Within DD-RSH-CAM, KCrS2 in R3m is found to have a theoretical widest gap near the Fermi level of 2.741 eV, a theoretical gap between filled and empty levels of 2.741 eV and a largest spin moment on one atom of 3.211 μB. When KCrS2 (R-3m) is measured, the ordered moment is 3.04 μB (for Cr, powder neutron diffraction).
A S atom occupying an O lattice site (SO) (next to 1 Cd and 3 Zn) in cadmium zinc oxide CdZn5O6 in #21 (on 1 of 12 sublattice sites) was studied in r²SCAN+D4, where its theoretical widest gap near the Fermi level equals 0.797 eV and its theoretical gap between filled and empty levels equals 0.797 eV.
Neutral antisite Te on the S sublattice (TeS) (site 5 of 5) in ordered MoS1.25Te0.75 in #6 (24 atoms/cell) was studied in N12, where its theoretical widest gap near the Fermi level equals 0.725 eV and its theoretical gap between filled and empty levels equals 0.725 eV.
A potassium atom occupying a rubidium lattice site in InLiRb2F6 in No. 225 (substitution level 1/8) was studied in HSE, where its theoretical widest gap near the Fermi level equals 7.851 eV and its theoretical gap between filled and empty levels equals 7.851 eV.
the barium yttrium fluoride BaYF5 in #123 was studied in r²SCAN, where its theoretical widest gap near the Fermi level equals 7.387 eV and its theoretical gap between filled and empty levels equals 7.387 eV.
Within HSE, neutral interstitial O (O_i) in scandium(III) selenide in #163 (40 atoms/cell) is found to have a theoretical widest gap near the Fermi level of 1.816 eV and a theoretical gap between filled and empty levels of 1.816 eV. When undoped Sc2Se3 (Fddd) is measured, the band gap is 2.13 eV.
Within DD-r²SCANH, a Cd atom occupying a Tl lattice site (CdTl) in TlO4Br in #62 (on 1 of 4 sublattice sites) is found to have a theoretical widest gap near the Fermi level of 2.304 eV and a theoretical gap between filled and empty levels of 0.000 eV.
Within HSE, a Cl atom occupying a S lattice site (ClS) (site 2 of 3) in ordered CdS0.6Te0.4 in #160 (on 1 of 12 sublattice sites) is found to have a theoretical widest gap near the Fermi level of 0.438 eV and a theoretical gap between filled and empty levels of 0.000 eV. When CdS0.6Te0.4 (alloy) is measured, the optical gap is 1.54 eV (film, direct allowed transition, Tauc plot).